Calculated properties

a t-ZrO₂ (100) slab in vacuum (P42/nmc, 8 cation layers) (indexed on a 3.6 × 3.6 × 5.2 Å cell, 2×1 cell, bare) was studied in r2SCAN+rVV10 (remark: not checked against measurements; it may have no barrier to the lower form; only metastable), where its surface stress component parallel to the 10.41 Å lattice vector (positive = tensile) equals 0.48 N/m, its τ⊥ (surface stress normal to the 10.41 Å cell edge, tension positive) equals 6.88 N/m and its absolute shear surface stress along the 10.41 Å lattice vector equals 0.06 N/m.